DFT results

According to r2SCAN, from the Fermi surface, orthorhombic CsPtTl4 (Pmma) has a mean plasma frequency of 2.85 eV.
At the r2SCAN, from the Fermi surface level, 1T-ZrTe2 (P-3m1) shows a mean plasma frequency of 2.23 eV.
According to r2SCAN, from the Fermi surface, tetragonal FeCo2 (P4/mmm) has a mean plasma frequency of 6.90 eV.
At the r2SCAN, from the Fermi surface level, trigonal Y2Rh3In (P-3m1) shows a mean plasma frequency of 2.94 eV.
According to r2SCAN, from the Fermi surface, CrB-type ZrPt has a mean plasma frequency of 3.89 eV.
At the r2SCAN, from the Fermi surface level, orthorhombic Y2ReC2 (Pnma) shows a mean plasma frequency of 2.60 eV.
According to r2SCAN+rVV10, from the Fermi surface, orthorhombic Y2CuGe4 (Amm2) has a mean plasma frequency of 4.06 eV.
At the r2SCAN, from the Fermi surface level, orthorhombic Ti3C2N (Immm) shows a mean plasma frequency of 5.22 eV.
According to r2SCAN, from the Fermi surface, orthorhombic Ti5As3 (Pnma) has a mean plasma frequency of 1.63 eV.
At the r2SCAN+rVV10, from the Fermi surface level, tetragonal CsPt2Bi2 (I4/mmm) shows a mean plasma frequency of 4.38 eV.
According to r2SCAN+rVV10, from the Fermi surface, MgCu2 (Fd-3m) has a mean plasma frequency of 7.86 eV.
According to r2SCAN, from the Fermi surface, α2-Ti3Ga has a mean plasma frequency of 2.43 eV.